Calculated properties

Compound	Functional	Remark	Result
CaGeN2(110) [I-42d]/LaNbO4(22-1) [C2/c] junction	r2SCAN+rVV10	-	work of separation 1.81 J m⁻²; shortest nearest-neighbor distance across the interface 1.84 Å; potential step due to the interface dipole -0.85 eV
AuSe bilayer	r2SCAN+rVV10	this method failed a lab check: work of separation	work of separation 0.405 J m⁻²
As2SO6 bilayer	r2SCAN+rVV10	-	work of separation 0.331 J m⁻²; shear-mode force constant per unit area 25.8 GPa/nm; interlayer gap between outermost atomic planes 1.300 Å
CdCN2(11-20) [R-3m]/LaScO3(100) [Pnma] junction	r2SCAN+rVV10	-	work of separation 1.22 J m⁻²; shortest nearest-neighbor distance across the interface 2.07 Å; potential step due to the interface dipole -0.53 eV
GaAs(110) [F-43m]/ZnSiAs2(110) [I-42d] junction	r2SCAN+rVV10	-	work of separation 1.73 J m⁻²; distance between the closest film and substrate atoms 2.38 Å; interface dipole barrier -0.07 eV
ScAl3(110) [Pm-3m]/Ca2Nb2O7(110) [Fd-3m] junction	r2SCAN+rVV10	this method failed a lab check: work of separation	work of separation 1.62 J m⁻²
MoSi2(001) [I4/mmm]/NiSi2(111) [Fm-3m] junction	r2SCAN+rVV10	-	work of separation 2.58 J m⁻²; shortest nearest-neighbor distance across the interface 2.28 Å; ΔΦ (film relative to the substrate) -0.03 eV
Nb4AlC3(0001) [P63/mmc]/YSi2(001) [I41/amd] junction	r2SCAN+rVV10	-	work of separation 3.92 J m⁻²; shortest nearest-neighbor distance across the interface 2.51 Å; ΔΦ (film relative to the substrate) 0.01 eV